Simulation summary

- Ga2CoRu (P4/mmm): PET-OMat-S (machine-learned potential) lowest ω_opt(Γ) (< 0 if imaginary) 129.7 cm-1
- δ-WN (P-6m2), +1.2% uniaxial strain along [1-100]: LDA lowest ω_opt(Γ) (< 0 if imaginary) 480.6 cm-1
- SbAs (R3m): LDA lowest ω_opt(Γ) (< 0 if imaginary) 123.0 cm-1
- NiTlSb2 (P-4m2): GGA-PBEsol lowest ω_opt(Γ) (< 0 if imaginary) 46.95 cm-1
- AlVB4 (Pmmm), on the lattice of TaAlB4: GGA-PBE lowest ω_opt(Γ) (< 0 if imaginary) 167.6 cm-1
- C1b MnNiSb: GGA-PBEsol lowest ω_opt(Γ) (< 0 if imaginary) 185.0 cm-1
- hcp Ag, +3% biaxial strain in the (0001) plane: r²SCAN lowest ω_opt(Γ) (< 0 if imaginary) 74.68 cm-1
- ZrTi2Mo2N5 (C2/m): PET-OMat-S (machine-learned potential) lowest ω_opt(Γ) (< 0 if imaginary) -95.93 cm-1